Se_O in baddeleyite (ZrO2) (charge 0, on the O site with 3 Zr at 2.05 to 2.16 Å, atom: Zr with 6 O at 2.05 to 2.36 Å and 1 Se at 2.48 Å, 2.5 Å from the defect) was studied in PBEsol ΔSCF on r2SCAN geometries (remark: such values missed their lab check, which had only other elements), where its core-level Zr 3d binding-energy shift (relative to the perfect crystal) equals -0.44 eV.